First-principles data

- Ru5PdGa6 (Immm): DFT-r2SCAN average Bader volume per Ru atom 16.3 Å3, average Bader volume per Pd atom 16.0 Å3, average Bader volume per Ga atom 10.9 Å3
- Zr3Fe5P4 (Pm): DFT-r2SCAN N(EF) 0.43 per eV per atom
- BaSr4Al5Sn (P-6m2): DFT-r2SCAN (remark: metallic, and in good metals electrons carry most of the heat) Pugh ratio (K/G) 1.78, vl 4.14 km s⁻¹, shear wave velocity 2.35 km s⁻¹, Debye velocity 2.61 km s⁻¹, T_Debye 251 K, minimum lattice thermal conductivity 0.51 W/mK
- IrBi2 (P21/c): r2SCAN+rVV10 position of the reflectivity dip 660 nm, reflectance at the dip minimum 51 %
- C15H10Br4N2 (P-1): r2SCAN+rVV10 effective mass of electrons 25.00 m₀
- Y4Zn2In5 (P2/m): DFT-r2SCAN shortest Zn–Zn distance 2.56 Å, nearest-neighbour bond length d(Zn–In) 2.86 Å, nearest-neighbour bond length d(Y–Zn) 3.03 Å, shortest In–In distance 3.04 Å
- CaVF7 (P21/m): DFT-r2SCAN density of states effective mass for electrons 12 m₀, Nc at 300 K 1e+21 per cm³, CB1–CB2 separation 0.00 eV, hole mass 9.8 m₀, hole density-of-states effective mass 10 m₀, NV (300 K) 7.9e+20 per cm³
- C8H11N3O4Zn (P-1): r2SCAN+rVV10 enthalpy of formation -0.46 eV/atom